First-principles data

GGA-PBE run on Ge3N4 in #220, point defect O_{N}, 1 in every 16 substituted finished: ΔE_sub = -0.83 eV
GGA-PBE run on YPdAl in #157, point defect Zn_{Pd} (9-fold site), 1 in every 9 substituted (remark: doubtful: it includes the strain energy of another functional's geometry) finished: ΔE_sub = 1.10 eV
r²SCAN run on CoNiCu2 in #99, point defect Au_{Cu} (next to 8 Cu and 4 Ni), -3.6% biaxial strain in the (001) plane, 1/18 doping finished: electronic density of states near the Fermi level (within about 0.4 eV) = 0.643 states/eV per atom, spin polarisation in the vicinity of the Fermi level = -56.04 %, total spin moment ms of the cell = 20.24 μB, largest on-site spin moment = 1.859 μB
HSE03 run on ZnGeCl6, neutral Zn vacancy in a sheet, 32-atom cell finished: electron affinity = 7.99 eV
MACE-MPA-0 (machine-learned potential) run on CaMn2PAs in #156 finished: K0 = 62 GPa
r2SCAN+rVV10 run on VWN2 in Imm2, Mn substituting for V, 1 in 8 finished: electronic density of states near the Fermi level (within about 0.4 eV) = 0.401 states/eV per atom, spin polarisation in the vicinity of the Fermi level = 4.92 %, total spin moment ms of the cell = 4.799 μB, largest on-site spin moment = 3.497 μB
GGA-PBEsol run on ordered Sn0.5Si0.5O2 in #65, point defect O_{i}^{0}, 24-atom supercell, referenced to the pure elements finished: formation energy = 1.74 eV
DFT-LDA run on Ge6STe5 in #1, point defect Cu_{Ge} (site 4 of 6), 1 in every 12 substituted finished: calculated maximum bandgap in the neighbourhood of the Fermi energy = 0.290 eV, calculated HOMO-LUMO energy gap ΔEHL = 0.000 eV
PBE0 run on ordered Si0.5Ge2.5N4 in #6, point defect Sb_{Ge} (site 2 of 5), dopant: Sb, 20% finished: calculated HOMO-LUMO energy gap ΔEHL = 1.480 eV, total spin moment ms of the cell = 0.997 μB, largest on-site spin moment = 0.329 μB
GGA-PBEsol run on SnMoS4, Ta substituting for Mo in a sheet, 16.7% Ta finished: electronic density of states near the Fermi level (within about 0.4 eV) = 0.373 states/eV per atom
GGA-PBE run on LaScTa2O8 in I-4 finished: E_form = -3.14 eV/atom
PBE+D3(BJ) run on CrNbS4 in #8, 2D slab, 1 layer thick finished: E_form = -0.85 eV/atom
MACE-MPA-0 (machine-learned potential) run on MgHg2Zn3S6 in Cm, Cu substituting for Zn (site 3 of 3), 1 in 6 finished: ΔE_sub = 1.45 eV
WC run on Ga2NP (11-20) surface in #156, 5.3 Å thick film finished: electron affinity = 4.42 eV
SevenNet-0 (machine-learned potential) run on hieratite (K2SiF6), (110) face, 8.8 Å thick film finished: specific surface energy = 0.19 J m⁻²
r²SCAN run on LaMn2Si2 in I4/mmm, (101) surface, 11.1 Å film finished: net magnetic moment μ = 1.10 μ_B/atom